Computed values

Calculations on orthorhombic B2S4Sr (Cccm, No. 66) (at T = 600 K) with r2SCAN yield a lattice thermal conductivity κ_L in the a direction of 9.2 W/m·K, a lattice contribution to the b-axis thermal conductivity of 2.0 W/m·K and a κ_lat (c axis) of 1.9 W/m·K. With r2SCAN, we obtain for tetragonal As4Be2GeSn (I-4, No. 82) (at T = 600 K) a median heat-carrier MFP of 120 nm, a median group velocity v_g of the heat carriers of 2.6 km s⁻¹ and a median τ_ph (heat carriers) of 41 ps. With r²SCAN+U, we obtain for o-holmium manganite (at T = 300 K) a lattice thermal conductivity along the a axis within a single 100 nm grain of 3.3 W/m·K, a single-grain lattice thermal conductivity κ_l (b axis, 100 nm grain) of 4.6 W/m·K and a κ_L ∥ c (within one 100 nm grain) of 3.6 W/m·K. With r2SCAN, we obtain for Ag3BiSe4 (I-42m) a critical temperature T_c (Coulomb pseudopotential μ* = 0.10) of 0.94 K and a critical temperature T_c (Coulomb pseudopotential μ* = 0.16) of 0.34 K.